r2SCAN predicts that tetragonal ditantalum boride (Ta2B) (No. 140) (+3% biaxial strain in the (001) plane) has a strain normal to the (001) plane of -1.897 %.
EAM (force field) gives WNi4Al3 (I4/mmm) (-2% uniaxial strain along [001]) an energy relative to the unstrained cell of 0.909 meV/atom and a uniaxial stress, positive in tension of -1.087 GPa.
PET-OMat-S (machine-learned potential) gives tetragonal PtNi3 (No. 139) a volume of 12.1 Å³ per atom.
HSE06 gives Lu2TeS (R-3m) a density of states within about 0.2 eV of the Fermi level of 0.229 states/eV per atom and a mean Fermi velocity of 4.175 10⁵ m/s.
PBEsol gives Sc3Fe2Co6Ni (R-3m) a volume of 12.8 Å³ per atom.
LDA (VWN) gives tetragonal LuScSb (No. 139) a density of states within about 0.2 eV of the Fermi level of 1.287 states/eV per atom.
SOGGA predicts that cubic Ti4Rh4Bi3As (No. 215) has a median energy of the optical transitions of 2.543 eV.
PBEsol gives tetragonal Rb2TiClBr5 (No. 107) (remark: doubtful) an electron effective mass of 1.64 electron masses.